Within rev-vdW-DF2, hexagonal ordered W$_{0.5}$Mo$_{0.5}$Te$_{2}$ (space group P$\bar{6}$m2) is found to have a VRH shear modulus G of 32.03 GPa, an E$_{Hill}$ of 75.94 GPa, an elastic stiffness c11 of 129.6 GPa and an elastic stiffness c12 of 28.64 GPa.
monoclinic K$_{3}$Na$_{3}$Sb$_{2}$O$_{8}$ (space group P2) was studied in MACE-MPA-0+D3(BJ) (machine-learned potential), where its VRH shear modulus G equals 20.28 GPa, its E$_{Hill}$ equals 54.64 GPa, its highest Γ-point phonon frequency of the simulation cell equals 647.6 cm^-1, its mixing enthalpy with respect to P2/c K$_{3}$SbO$_{4}$ and P2/c Na$_{3}$SbO$_{4}$ equals 48.35 meV/atom, its polycrystalline Poisson's ratio ν (Hill average) equals 0.347 and its longitudinal sound speed in the polycrystalline material equals 4.710 km s⁻¹.
tetragonal ScTaO$_{4}$ (space group I$\bar{4}$m2) was studied in MACE-MPA-0 (machine-learned potential), where its VRH shear modulus G equals 55.52 GPa, its E$_{Hill}$ equals 149.8 GPa, its elastic stiffness c11 equals 337.2 GPa, its elastic stiffness c12 equals 103.9 GPa, its elastic stiffness c13 equals 116.4 GPa and its elastic stiffness c33 equals 189.5 GPa.
Within DFT (PBE), Zn4SSeTe2 (space group Amm2) is found to have a VRH shear modulus G of 25.05 GPa and an E$_{Hill}$ of 64.60 GPa.
Within EAM (force field), TiTaW2 (space group Cmm2) is found to have a VRH shear modulus G of 87.04 GPa, an E$_{Hill}$ of 228.6 GPa, a polycrystalline Poisson's ratio ν (Hill average) of 0.313, a longitudinal sound speed in the polycrystalline material of 4.655 km s⁻¹, a transverse sound velocity v$_{t}$ of the polycrystalline aggregate of 2.427 km s⁻¹ and a Debye temperature from elastic constants of 315.9 K.
orthorhombic Fe$_{2}$CoNi (space group Pmma) was studied in MEAM (force field) (remark: doubtful: it relaxed to a cell whose proportions differ from the given one's by over 8%), where its VRH shear modulus G equals 69.73 GPa, its E$_{Hill}$ equals 188.4 GPa, its polycrystalline Poisson's ratio ν (Hill average) equals 0.351, its longitudinal sound speed in the polycrystalline material equals 6.049 km s⁻¹, its transverse sound velocity v$_{t}$ of the polycrystalline aggregate equals 2.898 km s⁻¹ and its Debye temperature from elastic constants equals 430.2 K.
Within PET-OMat-S (machine-learned potential), trigonal Ti$_{2}$NbCN$_{2}$ (space group P$\bar{3}$m1) is found to have a VRH shear modulus G of 148.2 GPa, an E$_{Hill}$ of 374.3 GPa, an elastic stiffness c11 of 454.4 GPa, an elastic stiffness c12 of 140.5 GPa, an elastic stiffness c13 of 188.7 GPa and an elastic stiffness c33 of 426.1 GPa.
monoclinic Mg$_{2}$SnGeO$_{6}$ (space group Cm) was studied in MACE-MPA-0 (machine-learned potential), where its VRH shear modulus G equals 50.70 GPa, its E$_{Hill}$ equals 132.6 GPa, its highest Γ-point phonon frequency of the simulation cell equals 765.2 cm^-1, its polycrystalline Poisson's ratio ν (Hill average) equals 0.308, its longitudinal sound speed in the polycrystalline material equals 6.317 km s⁻¹ and its transverse sound velocity v$_{t}$ of the polycrystalline aggregate equals 3.330 km s⁻¹.
monoclinic Ga$_{3}$Al$_{3}$Sb$_{3}$Bi$_{2}$As (space group Cm) was studied in PET-MAD-S 1.6 (machine-learned potential), where its VRH shear modulus G equals 29.27 GPa, its E$_{Hill}$ equals 73.39 GPa, its highest Γ-point phonon frequency of the simulation cell equals 329.9 cm^-1 and its mixing enthalpy with respect to R3m GaAlSbBi and R3m GaAlSbAs equals -0.042 meV/atom.
rhombohedral ordered CoSi$_{0.25}$Ge$_{0.75}$ (space group R3) was studied in r2SCAN meta-GGA (remark: doubtful), where its VRH shear modulus G equals 95.20 GPa, its E$_{Hill}$ equals 244.7 GPa, its polycrystalline Poisson's ratio ν (Hill average) equals 0.285, its longitudinal sound speed in the polycrystalline material equals 6.067 km s⁻¹, its transverse sound velocity v$_{t}$ of the polycrystalline aggregate equals 3.327 km s⁻¹ and its Debye temperature from elastic constants equals 487.5 K.
orthorhombic Al$_{3}$BNP$_{3}$ (space group Amm2) was studied in DFT (PBEsol) (remark: doubtful), where its VRH shear modulus G equals 68.79 GPa, its E$_{Hill}$ equals 173.1 GPa, its polycrystalline Poisson's ratio ν (Hill average) equals 0.258, its hardness (Vickers, empirical estimate) equals 10.39 GPa, its longitudinal sound speed in the polycrystalline material equals 8.882 km s⁻¹ and its transverse sound velocity v$_{t}$ of the polycrystalline aggregate equals 5.070 km s⁻¹.
Within DFT (PBE), Co2PBr (space group P-6m2) is found to have a VRH shear modulus G of 16.54 GPa, an E$_{Hill}$ of 47.24 GPa, an elastic stiffness c11 of 181.1 GPa, an elastic stiffness c12 of 87.92 GPa, an elastic stiffness c13 of 66.41 GPa and an elastic stiffness c33 of 183.2 GPa.